First-principles data

Hg3CdSe4 (Pmn2_1, no. 31) / DFT-HSE06 / calculated largest spacing between adjacent energy levels near the Fermi level 0.260 eV / calculated energy of the lowest unoccupied state relative to the highest occupied state 0.260 eV
Zn2Cu4Y(100) surface (I4/mmm, no. 139), slab thickness = 12.7 Å / DFT-PBEsol / density of electronic states g(E) within roughly 0.2 eV on either side of the Fermi level 0.399 states/eV per atom
ScAsSe(001) surface (Pnma, no. 62), slab thickness = 18.1 Å / DFT-HSE06 / ionization energy 5.03 eV
Cu3W4YO12 (Im-3, no. 204) / DFT-r2SCAN / average volume per atom 10.9 Å3/atom